Computed values

| compound | space group | method | atomic volume [Å3/atom] |
|---|---|---|---|
| In₄SrBa | P6̄m2, #187 | r2SCAN | 31.5 |